Calculated properties

According to r2SCAN+D3(BJ)-ATM, the (001) facet of BiRhSe in #198 (12.6 Å thin film) has a VBM depth below vacuum of 4.68 eV.

At the r²SCAN level, the (110) facet of InIr₂Ti in #123 (8.4 Å thin film) shows a near-Fermi-level density of states (DOS, window half-width ≈ 0.2 eV) of 0.633 states/eV per atom.

According to GFN1-xTB (tight binding), the neutral Sᵢ defect in Pt₅S₄Se₆ in #164 (45-atom host supercell) has a calculated HOMO-LUMO energy gap ΔEHL of 0.000 eV.

At the optPBE-vdW level, Sb substituting for Ag in RhAgTe4 in P2/m (1 in 4) (remark: doubtful: it includes the strain energy of another functional's geometry) shows a substitutional energy of 0.05 eV.

According to r2SCAN+SOC, the neutral Nᵢ defect in Ta₄Zr₂C₅Si in #6 (24-atom host supercell) has a near-Fermi-level density of states (DOS, window half-width ≈ 0.4 eV) of 0.301 states/eV per atom.

According to vdW-DF-C09, a neutral S vacancy in a sheet of PtS2 (36-atom cell, S-rich) (remark: doubtful: it includes the strain energy of another functional's geometry) has an E_f of 2.31 eV.

According to PET-OMat-S (machine-learned potential), Cd substituting for Ga in Zr6CuGa2 in P31m (1 in 12) has a substitutional energy of 1.52 eV.

According to r2SCAN+D3(BJ), the neutral Y(Al) defect in Sn₂AlY in #123 (32 atoms per supercell, pure elements as reference) (remark: doubtful) has an E_f of -1.13 eV.

According to r2SCAN+rVV10, Ca2MgZnBi4 in I-4m2 (remark: doubtful) has a near-Fermi-level density of states (DOS, window half-width ≈ 0.4 eV) of 0.125 states/eV per atom.

At the r2SCAN+D3(BJ)-ATM level, the (001) facet of GaPd₆Ca₂ in #12 (5.9 Å thin film) shows a γ_surf of 1.18 J m⁻².

At the PET-OMAD-S (machine-learned potential) level, the Bi(Te) defect (site 1 of 3) in a sheet of MoWSeTe₃ (1 in every 18 substituted) shows a substitutional energy of 0.85 eV.

At the r2SCAN+D3(BJ) level, the Te(S) defect (site 2 of 2) in ZrSSe in #31 (6.25% Te substitution) shows a lattice parameter along the a axis of 3.740 angstrom, a b of 6.472 angstrom, a c-axis length of 12.35 angstrom, an average nearest-neighbor distance at the 3-coordinate dopant site of 2.887 angstrom and a change in cell volume per atom of 1.412 %.

At the GGA-PBEsol level, SnMn₂MgO₆ in #146 shows a maximum local spin moment of 3.719 μB.

At the LDA level, the C(N) defect in AlZnNO in #29 (1 in every 8 substituted) (remark: doubtful: it includes the strain energy of another functional's geometry) shows a substitutional energy of 5.43 eV.

At the MS-B86bl level, the neutral V(N) defect (next to 3 Hf and 3 Zr) in TaZr₂HfN₄ in #156 (32-atom host supercell) shows a near-Fermi-level density of states (DOS, window half-width ≈ 0.4 eV) of 0.324 states/eV per atom.

At the r²SCAN level, the B(C) defect (next to 1 Si and 3 W) in WNbSi₂C₄ in #156 (1 in every 16 substituted) shows a lattice parameter along the a axis of 3.157 angstrom, a c-axis length of 11.08 angstrom, an average nearest-neighbor distance at the 4-coordinate dopant site of 2.095 angstrom and a change in cell volume per atom of 0.911 %.